First-principles data

With PBE0-D3(BJ)//ωB97X-D3(BJ), we obtain for gaseous CHBr (name: bromomethylene) (remark: not checked against measurements) an anion vertical electron detachment energy (VEDE) of 1.88 eV.
With CCSD(T)//ωB97X-D3(BJ), we obtain for gaseous Ir(OH) (name: hydroxoiridium) (remark: not checked against measurements; a ground state's spin is unsure; not a one-electron transition, so may not be a spectrum's first strong band) an anion vertical electron detachment energy (VEDE) of 1.51 eV.
With ωB97M-V//ωB97X-D3(BJ), we obtain for gaseous TaHF (name: fluorohydridotantalum) (remark: not checked against measurements) an anion vertical electron detachment energy (VEDE) of 1.28 eV.
With CCSD(T)//ωB97X-D3(BJ), we obtain for gaseous ZrH (name: zirconium monohydride) (remark: not checked against measurements) an anion vertical electron detachment energy (VEDE) of 0.96 eV.
Calculations on gaseous TaI (name: tantalum monoiodide) with B2GP-PLYP-D3(BJ)//ωB97X-D3(BJ) (remark: not checked against measurements; includes a large, rough spin-orbit shift; probably a little low, as the bonds to iodine come out too short) yield an anion vertical electron detachment energy (VEDE) of 1.86 eV.
Calculations on gaseous BH3(OMe2) (name: (dimethyl ether)trihydridoboron) with B2GP-PLYP-D3(BJ)//ωB97X-D3(BJ) (remark: not checked against measurements; the ion is at best metastable) yield a vertical detachment energy of the anion (weakly bound fragments) of 0.18 eV.
Calculations on gaseous HfCpF3 (name: (cyclopentadienyl)trifluorohafnium) with ωB97M-V//ωB97X-D3(BJ) (remark: not checked against measurements; the ion is at best metastable) yield an anion vertical electron detachment energy (VEDE) of 1.18 eV.
With B2GP-PLYP-D3(BJ)//ωB97X-D3(BJ), we obtain for gaseous Mo(CO)(PF3) (name: carbonyl(trifluorophosphine)molybdenum) (remark: not checked against measurements) an anion vertical electron detachment energy (VEDE) of 1.81 eV.
With B2GP-PLYP-D3(BJ)//ωB97X-D3(BJ), we obtain for gaseous c-Si6H12 (name: cyclohexasilane) (remark: not checked against measurements) an anion vertical electron detachment energy (VEDE) of 1.10 eV.
Calculations on gaseous TaClBr2 (name: dibromochlorotantalum) with PBE0-D3(BJ)//ωB97X-D3(BJ) (remark: not checked against measurements) yield an anion vertical electron detachment energy (VEDE) of 1.91 eV.
With B2GP-PLYP-D3(BJ)//ωB97X-D3(BJ), we obtain for gaseous Y(MeCp) (name: (methylcyclopentadienyl)yttrium) (remark: not checked against measurements; spin-contaminated) an anion vertical electron detachment energy (VEDE) of 0.26 eV.
With B2GP-PLYP-D3(BJ)//ωB97X-D3(BJ), we obtain for gaseous AcOnBu (name: butyl acetate) (remark: not checked against measurements; not a one-electron transition, so may not be a spectrum's first strong band; the ion is at best metastable) a vertical detachment energy of the anion (weakly bound fragments) of 4.00 eV.
Calculations on gaseous ZnMeF (name: fluoro(methyl)zinc) with PBE0-D3(BJ)//ωB97X-D3(BJ) (remark: not checked against measurements; the ion is at best metastable) yield an anion vertical electron detachment energy (VEDE) of 0.93 eV.
Calculations on gaseous Mo(CO)2 (name: dicarbonylmolybdenum) with PBE0-D3(BJ)//ωB97X-D3(BJ) (remark: not checked against measurements) yield an anion vertical electron detachment energy (VEDE) of 1.41 eV.
Calculations on gaseous OsO2 (name: osmium dioxide) with CCSD(T)//ωB97X-D3(BJ) (remark: not checked against measurements; not a one-electron transition, so may not be a spectrum's first strong band) yield an anion vertical electron detachment energy (VEDE) of 2.95 eV.
Calculations on gaseous PtH2 (name: platinum dihydride) with B2GP-PLYP-D3(BJ)//ωB97X-D3(BJ) (remark: not checked against measurements; spin-contaminated) yield an anion vertical electron detachment energy (VEDE) of 2.01 eV.